Calculated properties

r2SCAN on r2SCAN+rVV10 geometries predicts that a Cl atom (in Cl4W; bonded to W, and to Ru of the surface) of reacted WCl6 (split into Cl4W (on Al and Ru) and 2 × Cl (on Al and Ru)) on bare RuAl(110) (coverage 1.00 per nm²) (remark: other products may be lower) has a Bader atomic charge q(Cl) in the electronic ground state of -0.50 e, a Q_Bader of Cl (final state, incl. core-hole charge) of -0.01 e and a screening electrons gained by the adsorbate with the core hole (Bader count, which overstates charge transfer) of 0.74.
PBEsol (partly with r2SCAN force constants) + T-matrix and Boltzmann transport predicts that a Cd_C center in 3C-SiC (charge +1, 3 unpaired electrons, no free-carrier scattering) (remark: the same calculation in r2SCAN missed its lab check on dopants that give free carriers; the defect's scattering is probably a little low; leaves out scattering by the defect's spin or reorientation; may not be converged in the phonon mesh; from a small supercell, whose images affect the defect strongly) has a defect density threshold for 10% suppression of κph at T = 300 K of 3.2e+18 per cm³ and a defect density threshold for 50% suppression of κph at T = 300 K of 4.5e+19 per cm³.
optB88-vdW//rev-vdW-DF2 gives the reaction Rh(C2H4)(acac)* → Rh(C2H4)* + acac* on Rh(111) (acac: acetylacetonate) (remark: this method puts whole depositions too far uphill) a ΔrE for separately adsorbed species of 0.04 eV.
r2SCAN on HSE06 geometries predicts that the V_O–Ti_Hf pair in monoclinic HfO2 [P21/c, monoclinic] (charge 0, spin 1, on the O site with 3 Hf at a mean 2.08 Å, about C1 symmetry, nucleus: Hf with 7 O at 2.05 to 2.25 Å, 6.19 Å from the atom with the most spin) (remark: hardly checked against measurements for such a metal; the isotropic part lacks core polarization) has a ¹⁷⁷Hf Fermi contact hyperfine interaction of 5.07 MHz and a ¹⁷⁷Hf dipolar HFC A_dip (A∥ = A_iso + 2A_dip) of 0.22 MHz.